tetragonal NaB5C (No. 123) by r²SCAN => net magnetic moment μ 0.0 μ_B/atom
ThMn12-type Fe12Lu by r²SCAN => net magnetic moment μ 2.3 μ_B/atom
orthorhombic Ga2NiMg (No. 63) by r²SCAN => net magnetic moment μ 0.0 μ_B/atom
MgP2 (P21/c) by r²SCAN => net magnetic moment μ 0.0 μ_B/atom
MgMo2O4 (Fd-3m) by r2SCAN+U+rVV10 => net magnetic moment μ 0.0 μ_B/atom
CuFe3O5 (C2/m) by r2SCAN+rVV10 => net magnetic moment μ 0.0 μ_B/atom
BiSn2S2Br3 (Cmcm) by r2SCAN+rVV10 => net magnetic moment μ 0.0 μ_B/atom
tetragonal thallium hafnium bromide (No. 128) by rev-vdW-DF2 => net magnetic moment μ 0.0 μ_B/atom
tetragonal GaBe2CuTe4 (No. 121) by r2SCAN+rVV10 => net magnetic moment μ 0.0 μ_B/atom
tetragonal AuSrLi2Sb (No. 107) by r²SCAN => net magnetic moment μ 0.0 μ_B/atom
cotunnite-type barium diiodide by PBE => net magnetic moment μ 0.0 μ_B/atom
Cs9Ni8O17 (P-1) by r²SCAN (remark: the magnetic order is undecided) => net magnetic moment μ 0.1 μ_B/atom
orthorhombic ThSc2CaO6 (No. 31) by r²SCAN => net magnetic moment μ 0.0 μ_B/atom
monoclinic CoCuRbF6 (No. 15) by r²SCAN => net magnetic moment μ 0.0 μ_B/atom
hexagonal MoVSc2C4 (No. 187) by r²SCAN => net magnetic moment μ 0.0 μ_B/atom
LiBaTeF (P4/nmm) by r2SCANh => net magnetic moment μ 0.0 μ_B/atom
rhombohedral iron trichloride (No. 167) by r2SCAN+U+rVV10 => net magnetic moment μ 0.0 μ_B/atom
tetragonal Cu3SmBa2O6 (No. 123) by r²SCAN (remark: 4f moments left out) => net magnetic moment μ 0.0 μ_B/atom
orthorhombic Co2Cs2O5 (No. 51) by r2SCAN+U => net magnetic moment μ 0.0 μ_B/atom
NH4VCl3 (C2221) by r2SCAN+rVV10 => net magnetic moment μ 0.0 μ_B/atom
RbMnCl3 (Pm-3m) by r2SCAN+U+rVV10 => net magnetic moment μ 0.0 μ_B/atom
monoclinic FeRb2I3Br (No. 3) by r2SCAN+U (remark: the magnetic order is undecided) => net magnetic moment μ 0.6 μ_B/atom
orthorhombic NiZn2O4 (No. 74) by PBE => net magnetic moment μ 0.0 μ_B/atom
ZrS2 (Pnnm) by PBE => net magnetic moment μ 0.0 μ_B/atom